First-principles data

## Rh2In2Sn, (10-10) slab, thickness ≈ 8 Å, indices referred to the ordered cell
SOGGA results
average DOS within approximately ±0.2 eV of the Fermi level: 0.545 states/eV per atom

## AuSn4Sb2(100) in No. 12, 11.9 Å thick film
vdW-DF results
work function φ: 3.92 eV

## Ni7Cu3 in No. 12
r²SCAN results
average DOS within approximately ±0.2 eV of the Fermi level: 0.876 states/eV per atom
electron spin polarization in an energy window around EF: -64.94 %
maximum site-projected spin moment: 0.666 Bohr magnetons

## phi-AgIn2 in I4/mcm
HSEsol results
remark: doubtful
average DOS within approximately ±0.4 eV of the Fermi level: 0.315 states/eV per atom

## SrB2S4 in No. 9, N-for-S substitution (site 2 of 4), 1 of 24 replaced
r²SCAN results
total spin magnetic moment of the cell: 1 Bohr magnetons

## ZrCuSn(010) in No. 62, 8.6 Å thick film
LDA results
remark: doubtful: it includes the strain energy of another functional's geometry
surface energy: 1.88 J/m²

## IrPS3Se in No. 12, isolated sheet, 1 monolayer
r²SCAN+D3(BJ) results
conduction band minimum below the vacuum level: 4.21 eV

## Rb2KCu3AsP in No. 160
HSE06 results
compression modulus: 22 GPa

## Fe2Pt2Pd5 in C2/m, (001) surface, 7.8 Å film
HISS results
remark: doubtful: it includes the strain energy of another functional's geometry
surface energy: 1.46 J/m²

## Cu5Si2S7 in P1, Zn substituting for Si, 1 in 4
PET-OMAD-S (machine-learned potential) results
ΔE_sub: 0.89 eV

## TiPtSe3Te in No. 156, In-for-Pt substitution, 1 of 4 replaced
r²SCAN-L results
average DOS within approximately ±0.4 eV of the Fermi level: 0.489 states/eV per atom

## Y2Ir4GaGe3 in No. 115, neutral Ir vacancy defect (site 3 of 3), 30-atom cell, μi = μi(pure element)
r²SCAN results
defect formation enthalpy ΔHf: 1.21 eV

## Nb3B2 in No. 127, Ga-for-Nb substitution (12-fold site), 1 of 18 replaced
HSEsol results
average DOS within approximately ±0.4 eV of the Fermi level: 0.264 states/eV per atom

## Hf3Fe2Ni in P4/mmm, Co substituting for Ni, 1 in 4
HSE06 results
ΔE_sub: 0.41 eV

## ordered Ba0.5Sr0.5PdGa in No. 164, Si-for-Ga substitution, 1 of 8 replaced
r²SCAN+SOC results
average DOS within approximately ±0.4 eV of the Fermi level: 0.710 states/eV per atom

## RuIrO4 in Cmmm, Cl substituting for O (next to 2 Ir and 1 Ru), 1 in 16
SevenNet-l3i5 (machine-learned potential) results
ΔE_sub: 1.73 eV